| Compound | Symmetry | System | Method | Remark | Result |
|---|---|---|---|---|---|
| Mg2AgGa8 | P4/mmm | neutral Ag-on-Ga antisite (site 2 of 3), 33-atom cell, from the pure elements | r2SCAN+SOC | doubtful: it includes the strain energy of another functional's geometry | energy of formation -0.14 eV |
| FrAuSe | Cmcm | neutral Au vacancy, 24-atom cell | revPBE0 | doubtful | cell spin magnetic moment 0.250 Bohr magnetons; max. atomic spin moment m_s 0.039 Bohr magnetons |
| Bi2 Pd1 | Pa-3 | neutral palladium antisite on the bismuth site (Pd_Bi), 24-atom host supercell, Bi-rich regime | HSE06 hybrid DFT | doubtful: it includes the strain energy of another functional's geometry | energy of formation 1.61 eV |
| Cl2 Cs1 F1 Hg1 | P2_1/m | (010) face, 4.5 Å thick film | SevenNet-l3i5 (machine-learned potential) | doubtful: the cells may differ in a second way, such as a distortion that only some of them made, so their differences needn't come from the stated change | γ_surf 0.08 J/m^2 |
| Ge2 Mg6 Sr1 | P4/mmm | - | BEEF-vdW | - | density of states within about 0.4 eV of the Fermi energy 0.351 states/eV per atom |
| Ag2 In4 La1 Pd1 | R-3m | (10-10) face, 5.4 Å thick film | DFT (PBEsol) | - | calculated band-gap energy 0.00 eV |
| Sc5CuS8 | F-43m | neutral Sc vacancy (4-fold site), 28-atom cell, from the pure elements | DFT (PBEsol) | - | energy of formation 6.73 eV |
| platinum disulfide (PtS2) | P6_3mc | 2D sheet, 1 monolayer | DFT-LDA | - | E_vac − E_CBM 4.77 eV |
| Ge2 Y3 | P4/mbm | (100) face, 7.5 Å thick film | GAM | - | density of states within about 0.2 eV of the Fermi energy 1.343 states/eV per atom |
| Bi1 Ca1 In2 | P4/mmm | neutral calcium interstitial (Ca_i), cell size N_atoms = 32 | r2SCAN+D3(BJ) | - | density of states within about 0.4 eV of the Fermi energy 0.392 states/eV per atom |
| Ca1 Co4 Cu3 O12 | Im-3 | titanium replacing cobalt (Ti_Co), 1-in-8 replacement | r2SCAN meta-GGA | - | lattice constant a 7.147 Å; mean distance between the dopant and its 6 nearest neighbours 1.941 Å; change in cell volume per atom 0.214 % |
| Ca4 La1 S1 Te7 Y3 | P1 | dopants on nearby sites | r2SCAN meta-GGA | - | shortest S···S pair distance d_min 4.172 Å |
| La3 S1 Se2 | P-3m1 | iodine replacing sulfur (I_S), 1-in-4 replacement | r2SCAN meta-GGA | - | lattice constant a 4.309 Å; cell parameter along the c axis 10.50 Å; mean distance between the dopant and its 6 nearest neighbours 3.225 Å; change in cell volume per atom 2.734 % |
| Mo1 Ru3 V2 | P4/mmm | - | MACE-MPA-0 (machine-learned potential) | - | G_Hill 89.75 GPa; E_VRH 238.3 GPa; elastic tensor component C11 341.4 GPa; elastic tensor component C12 171.7 GPa; elastic tensor component C13 181.1 GPa; elastic tensor component C33 327.4 GPa |
| Fe11 Si5 | Pm-3m | - | DFT (PBEsol) | - | density of states within about 0.4 eV of the Fermi energy 0.784 states/eV per atom; spin polarization around the Fermi energy 38.34 %; max. atomic spin moment m_s 2.529 Bohr magnetons |
| Ge1 Si2 Sn3 | P3m1 | indium replacing tin (In_Sn) (site 5 of 6), 1-in-18 replacement | DFT-LDA | - | calculated E_LUMO − E_HOMO 0.000 eV |